With rev-vdW-DF2, we obtain for interstitial fluorine just below the molybdenum (100) surface (weakest-bound of 8 F_ads per cell (10.1 nm⁻²) taken to its lowest-energy F_sub site ≤ 2.15 Å deep, the rest remaining F_ads) (remark: this method missed its lab check on pure metals) an energy difference ΔE with respect to F at the surface adsorption site of 4.36 eV.
With rev-vdW-DF2, we obtain for the fragmentation of surface-bound SiH₃CH₃ into CH₃ and SiH₃ adsorbates on Si-terminated Mo₃Si(110) after preadsorption of 5.9 × 10¹⁴ I atoms/cm² (1.35 nm² surface supercell) (remark: not checked against measurements; an adsorbed state may be short-lived) an energy change of the surface reaction, each species adsorbed on its own of 1.27 eV.
With DFT (PBEsol), we obtain for the Mn-decorated Σ9 [1-10] (221) symmetrical tilt GB in CsCl-type RuAl (Mn on Al sites) (1.25 solute atoms/nm²) (remark: the solute's site lies off the boundary plane) a local magnetic moment on the Mn solute of 2.73 Bohr magnetons.
Calculations on H at an interstitial site in zincblende gallium(III) phosphide (charge state +1, C_3v symmetry) with HSE06 at r2SCAN's lattice yield a H–P bond length at the defect (64-site supercell, single k-point) of 1.412 Å.
With r2SCAN+rVV10, we obtain for gallium-doped rocksalt Zn₀.₆₇Mg₀.₃₃O, dopant site fraction 8.33%, compensating cation-vacancy site fraction 4.17% (stress-free, Zn₂₆Mg₁₆Ga₄O₄₈ SQS supercell, one configuration) a cell volume per cation of 18.84 Å^3.
With DFT (r2SCAN), we obtain for an In atom (bonded to 6 O; 3.58 Å from the defect) at interstitial H (charge -1; as a hydroxyl; nearest metals Zn at 2.4 Å, In at 2.6 Å, Ga at 2.6 Å, In at 2.7 Å and In at 2.9 Å) in amorphous In-Ga-Zn oxide (In:Ga:Zn = 3:1:1) (remark: not checked against measurements; a learned potential made the glass; metals trap two of the electrons, and in HSE06 such forms are almost never as stable as charge +1; includes a lasting rearrangement of the glass; without the cell's charged background, about 0.2 eV higher per unit of positive charge; with the core hole its sign may differ) an initial-state In 1s core-level binding energy shift relative to the In average in the defect-free film of 0.08 eV and an initial-state ΔBE(In 1s) vs. the same atom without the defect of 0.19 eV.
Calculations on outward diffusion of O at the Si-terminated tetragonal MoSi2(112) surface (the most weakly bound atom of an adsorbed layer of 9.7 O atoms/nm² (8 per cell), with the others left on the surface, from its most stable site up to 2.15 Å deep to that on the surface) with r2SCAN+rVV10 on rescaled rev-vdW-DF2 geometries (remark: not checked against measurements; the layer reconstructs the surface, and other reconstructions may be lower; a whole plane shifted sideways, so it may depend on the slab's size; metastable, as a structure with a displaced host atom lies over 1 eV lower) yield an effective barrier for the overall process, ZPE not included of 0.42 eV.
Calculations on substitutional Zn on the Ga site adjacent to substitutional Be on the Ga site in alpha-gallium(III) nitride (ground-state configuration in each charge state) with DD-r2SCAN (remark: not checked against measurements) yield a lowest of the three principal elastic dipole components, charge -1, Fermi level pinned to the VBM (positive = lattice dilation) of -8.1 eV, a middle principal elastic dipole moment at charge -1, Fermi level at VBM (sign convention: positive expands the crystal) of -5.2 eV and a largest principal value of the elastic dipole tensor in charge state -1 with the Fermi level at the VBM (positive for lattice expansion) of -2.3 eV.